## (11-20) Ti4InSnC2 surface (space group P-6m2, no. 187), film thickness 4.7 Å
PBEsol results
surface energy σ: 2.34 J/m²

## CaC12 (space group P6/mmm, no. 191), 2D slab, N = 3 layers
HSE12s results
theoretical band gap: 0.00 eV
experimental value: bulk CaC12 (simple cubic): band gap 0 eV (a metal, no gap)

## Pd4Cu3Ga2, slab model of the (10-10) surface, about 7 Å thick, orientation given in the ordered crystal's axes, with manganese in place of the outermost copper
HSE06 results
theoretical band gap: 0.00 eV

## Mn2Cl2BrI (space group Cm, no. 8), neutral missing chlorine atom (site 2 of 2), cell size N_atoms = 24
r2SCAN+rVV10 results
average outward relaxation of the first-neighbor shell around the defect: 0.495 Å
largest host-atom relaxation distance: 0.580 Å

## CsCu3O2 (space group P-3m1), Mn substituting for Cu, 1 in 18
HSE06 results
theoretical largest Eg near the Fermi energy: 1.712 eV
theoretical E_LUMO − E_HOMO: 1.712 eV
net spin magnetic moment per cell: 4 μB
maximum local spin moment: 3.620 μB

## LuFe4Ge2 (space group P42/mnm), (100) surface, 3.5 Å film
PBEsol results
workfunction: 4.45 eV

## LaBi2Sc3O9 (space group Cm, no. 8)
LDA results
mh* (harmonic average over directions): 1.254 m₀

## Ga6P5As (space group P2, no. 3), neutral arsenic-on-phosphorus antisite (site 2 of 3), 24-atom supercell, elemental reference states
SCAN results
remark: doubtful: it includes the strain energy of another functional's geometry
E_form: 0.23 eV